According to HSE, the CaZnP (110) surface (space group C2/m) (7.4 Å thick film) has a CBM depth below vacuum of 3.6 eV.
At the PBEsol+SOC level, δ-Al3Ni2 shows a density of states N(E) averaged over approximately EF ± 0.4 eV of 0.298 states/eV per atom.
At the r²SCAN level, a neutral Bi vacancy in LaBiO3 (space group P21/c) (40-atom cell) shows a cell spin magnetic moment of 1 Bohr magnetons and a maximum spin magnetic moment on a single atom of 0.252 Bohr magnetons.
At the MACE-MPA-0 (machine-learned potential) level, the NiAlS2 (110) surface (space group I-42d) (3.7 Å thick film) shows a surface energy σ of 0.5 J m-2.
At the r²SCAN level, W5Mo4 (space group C2/m) shows a shortest interatomic distance d_min of 2.734 Å.
At the LDA level, the Cr4SnS8 (001) surface (space group F-43m) (15.0 Å thick film) shows a work function of 5.2 eV.
According to r²SCAN, Ni4Cu3Al7 (space group Amm2) has a density of states N(E) averaged over approximately EF ± 0.4 eV of 0.263 states/eV per atom.
According to LDA, Ba2SiSe2S2 (space group P21/m) (remark: doubtful: it includes the strain energy of another functional's geometry) has a formation enthalpy of -1.6 eV per atom.
At the SevenNet-l3i5 (machine-learned potential) level, Mn2Co3NiAu2N (space group Fmm2) shows a formation enthalpy of 0.0 eV per atom.
At the GGA-PBEsol level, BaCu2Se2 (space group Pnma) (remark: doubtful) shows a theoretical density of 6.751 g cm⁻³.
According to PET-MAD-S 1.6 (machine-learned potential), the MgB2C2 (001) surface (space group Pnnm) (5.5 Å thick film) has a surface energy σ of 2.7 J m-2.
According to WC, neutral antisite Ag on the In sublattice in SrAg2InGa (space group Imm2) (25 atoms per supercell, pure elements as reference) (remark: doubtful: it includes the strain energy of another functional's geometry) has a ΔEf of 0.6 eV.
According to GGA-PBEsol, Ti2Ag (space group I4/mmm) has a density of states N(E) averaged over approximately EF ± 0.4 eV of 0.797 states/eV per atom.
At the GGA-PBEsol level, the BaAuSn (11-20) surface (space group P-6m2) (12.2 Å thick film) shows an average nearest-neighbour interatomic distance of 2.969 Å, a slab thickness d between the centres of the outermost atoms of 10.15 Å and a shortest interatomic distance d_min of 2.715 Å.
At the GGA-PBEsol level, a neutral Ag-site vacancy (site 2 of 4) in Ag6InSb (space group Pmm2) (simulation box of 32 atoms) shows a density of states N(E) averaged over approximately EF ± 0.4 eV of 0.290 states/eV per atom.
According to BLYP, ordered YAs0.75Sb0.25 (space group Cmmm) has a density of states N(E) averaged over approximately EF ± 0.4 eV of 0.125 states/eV per atom.